First-principles data

rev-vdW-DF2 run on interstitial F beneath the mixed Si/Ti-terminated (131) surface of C54 TiSi2, axes a < b < c, the most weakly bound atom of an adsorbed layer of 5.4 F atoms/nm² (4 per cell), with the others left on the surface, most stable site up to 2.15 Å deep (remark: this method missed its lab check on pure metals) finished: energy relative to adsorbed F = 2.29 eV
rev-vdW-DF2 run on AlF2(ads) → AlF(ads) + F(ads) on the Rh(100) surface finished: transition-state Al–F bond length for the bond being broken = 2.46 Å, imaginary frequency of the transition state (magnitude, rigid slab) = 207 cm⁻¹, net Bader charge on the adsorbate in the activated complex = 0.52 e, ZPE(TS) − ZPE(reactant state) = -0.02 eV
DFT-r2SCAN run on Cu6Sn5 (C2/c, No. 15), η′-phase structure, axes b < c < a, β = 98°, in shear on (110) along [-110], other stresses relaxed finished: true shear stress τ at γ = 19.2% = 6.27 GPa, true shear stress τ at γ = 21% = 6.20 GPa, true shear stress τ at γ = 24.5% = 3.33 GPa
DFT-r2SCAN run on alpha-quartz SiO2 (P3221, No. 154), C_Si–v_O, overall spin moment 0 μB when the defect charge is +2, 1 μB when it is +1, metastable arrangement when it is +1 (remark: one charge is never the lowest (negative U); an unsure charge correction; other motions may carry the capture; such barriers missed their lab check, and real ones can be far lower) finished: activation barrier for capture of an electron at charge +2, Marcus model = 0.08 eV